Simulation summary

When the point defect Va_As⁰ (next to 4 Ga) in Ga2AlAs3 (I-4m2, no. 119) (+1% biaxial (001) strain, 30-atom supercell, elemental reference states) is calculated with PET-OMat-S (machine-learned potential), the defect formation energy is 3.05 eV.
We ran PET-OMat-S+D3(BJ) (machine-learned potential) on the point defect Va_Mo⁰ (next to 3 S and 3 Se) in ordered MoS1.5Se0.5 (P3m1, no. 156) (24-atom cell, μi = μi(pure element)) and found that its defect formation energy is 5.54 eV.
We ran PBE on the point defect Bi_Fe⁰ in rhombohedral bismuth ferrite (R3c, no. 161) (30-atom cell, μi = μi(pure element)) and found that its defect formation energy is 2.18 eV.
When the point defect Va_Pb⁰ in ordered PbS0.5Se0.5 (R-3m, no. 166) (28-atom cell, μi = μi(pure element)) is calculated with optB86b-vdW (remark: doubtful: it includes the strain energy of another functional's geometry), the defect formation energy is 2.42 eV.
When the point defect P_In⁰ in CuPt-type In0.5Ga0.5P (28-atom cell, μi = μi(pure element)) is calculated with LAK (remark: doubtful: it includes the strain energy of another functional's geometry), the defect formation energy is 2.18 eV.
We ran MACE-MPA-0 (machine-learned potential) on the point defect Va_Ga⁰ (site 4 of 5) in ordered Ga0.875Al0.125As (Cm, no. 8) (32-atom cell, μi = μi(pure element)) and found that its defect formation energy is 2.48 eV.
We ran LDA on the point defect Mo_Al⁰ in Ti2MoAl (Fm-3m, no. 225) (32-atom cell, μi = μi(pure element)) (remark: doubtful: it includes the strain energy of another functional's geometry) and found that its defect formation energy is 0.54 eV.
When the point defect O_i⁰ in ordered Sc0.5In0.5N (P4/mmm, no. 123) (32-atom cell, μi = μi(pure element)) is calculated with LDA (remark: doubtful: it includes the strain energy of another functional's geometry), the defect formation energy is -0.08 eV.
When the point defect Se_i⁰ in rock-salt lead selenide (32-atom host supercell, Pb-rich regime) is calculated with PBEsol (remark: doubtful), the defect formation energy is 3.00 eV.
We ran LDA on the point defect Va_O⁰ (next to 1 W) in WO3 (tungsten trioxide) (P4/nmm, no. 129) (32-atom host supercell, O-rich regime) (remark: doubtful: it includes the strain energy of another functional's geometry) and found that its defect formation energy is 4.56 eV.
We ran PBE on the point defect Va_C⁰ in rock-salt tantalum carbide (Fm-3m, no. 225) (32-atom host supercell, Ta-rich regime) and found that its defect formation energy is -0.66 eV.
When a neutral Sn vacancy in SnGe3Te4 (Cm) (32-atom cell, from the pure elements) is calculated with PET-OMAD-S (machine-learned potential), the defect formation energy is 0.70 eV.
We ran PBE on the point defect Va_Lu⁰ (next to 2 Ni) in Lu4NiCd (F-43m, no. 216) (24-atom cell, μi = μi(pure element)) (remark: doubtful: it includes the strain energy of another functional's geometry) and found that its defect formation energy is 2.50 eV.
When the point defect S_i⁰ in ordered HfS1.5Se0.5 (P3m1, no. 156) (24-atom cell, μi = μi(pure element)) is calculated with PBE+D3(BJ), the defect formation energy is 1.22 eV.
When the point defect Ti_i⁰ in ordered Zr0.5Ti0.5O2 (Pmc2_1, no. 26) (24-atom cell, μi = μi(pure element)) is calculated with r2SCAN (remark: doubtful: it includes the strain energy of another functional's geometry), the defect formation energy is 0.20 eV.
We ran r2SCAN on the point defect Va_Al⁰ in ordered Sc0.5Al0.5N (R3m, no. 160) (28-atom cell, μi = μi(pure element)) and found that its defect formation energy is 8.48 eV.
When a neutral Mo vacancy in MoSiC2 (P63mc) (32-atom cell, from the pure elements) is calculated with LDA (remark: doubtful: it includes the strain energy of another functional's geometry), the defect formation energy is 3.02 eV.
We ran PET-OMAD-S (machine-learned potential) on the point defect Te_S⁰ (site 1 of 2) in Pb4S2SeTe (P2/m, no. 10) (32-atom cell, μi = μi(pure element)) and found that its defect formation energy is 0.75 eV.
When the point defect Va_Bi⁰ (site 1 of 5) in Bi5SbSeTe5 (P3m1, no. 156) (36-atom cell, μi = μi(pure element)) is calculated with PBE+D3(BJ), the defect formation energy is 1.73 eV.
We ran MACE-MPA-0 (machine-learned potential) on the point defect Va_O⁰ (4-fold site) in A-lanthanum oxide (30-atom host supercell, La-rich regime) and found that its defect formation energy is 0.01 eV.
We ran PET-OMAD-S (machine-learned potential) on the point defect As_Ta⁰ in TaNbAsP (Imm2, no. 44) (36-atom cell, μi = μi(pure element)) and found that its defect formation energy is 2.95 eV.
We ran SevenNet-0 (machine-learned potential) on the point defect O_i⁰ in zinc-blende ZnS (32-atom host supercell, S-rich regime) and found that its defect formation energy is 0.13 eV.
We ran LDA on the point defect Sb_In⁰ in InAl2Sb3 (P3m1, no. 156) (24-atom cell, μi = μi(pure element)) and found that its defect formation energy is 1.52 eV.
We ran PBEsol on a neutral S vacancy (site 1 of 2) in Cd2STe (R3m) (32-atom cell, from the pure elements) and found that its defect formation energy is 2.74 eV.
We ran PBE on the point defect Va_Al⁰ (site 1 of 2) in Al2TaNbO8 (Cm, no. 8) (36-atom cell, μi = μi(pure element)) (remark: doubtful: it includes the strain energy of another functional's geometry) and found that its defect formation energy is 12.73 eV.
When a neutral As vacancy (next to 6 Te) in As2Sb2SeTe5 (Cm) (30-atom cell, from the pure elements) is calculated with LDA, the defect formation energy is 1.16 eV.
We ran PET-MAD-S 1.6 (machine-learned potential) on the point defect Va_Zr⁰ in ZrNbN2 (P-3m1, no. 164) (32-atom cell, μi = μi(pure element)) and found that its defect formation energy is 3.54 eV.
When the point defect Va_O⁰ in γ-lithium metaborate (32-atom cell, μi = μi(pure element)) is calculated with SevenNet-0+D3(BJ) (machine-learned potential), the defect formation energy is 6.95 eV.
We ran PET-MAD-S 1.6 (machine-learned potential) on the point defect C_i⁰ in WC (tungsten carbide) (R3m, no. 160) (28-atom host supercell, C-rich regime) (remark: doubtful: it includes the strain energy of another functional's geometry) and found that its defect formation energy is 4.73 eV.
We ran LDA on the point defect H_i⁰ in zinc-blende gallium nitride (32-atom host supercell, Ga-rich regime) and found that its defect formation energy is 2.67 eV.
When the point defect Va_Pd⁰ in PdNi3Ge2Si2 (Pm, no. 6) (32-atom cell, μi = μi(pure element)) is calculated with PBEsol, the defect formation energy is 2.01 eV.
When the point defect O_i⁰ in orthorhombic lanthanum dititanate (Cmc2_1, no. 36) (44-atom cell, μi = μi(pure element)) is calculated with SevenNet-l3i5 (machine-learned potential), the defect formation energy is 1.10 eV.